When As-site Se in the core of the 90° As-core Shockley partial in gallium arsenide (GaAs) in F-43m, cubic (Burgers vector 1/6⟨112⟩, line along ⟨110⟩, glide plane (111), core structure: glide set, with the double-period reconstruction, one defect per 16.0 Å of line) is calculated with HSE06 on r²SCAN geometries (remark: not checked against measurements; includes the potential of a charged line, which depends on the cell), the ε(+1/-1) − E_VBM,bulk at the core is 0.41 eV, the ε(-1/-2) − E_VBM,bulk at the core is 0.85 eV and the ε(-2/-3) − E_VBM,bulk at the core is 0.92 eV.